Co at the Σ13 (320)[001] STGB in fcc Cu, one impurity atom per 0.69 nm² by r²SCAN (remark: not checked against measurements) → free-surface segregation energy from a substitutional site in bulk Cu (negative if bound) (solute at its most stable site on either fracture surface) -0.01 eV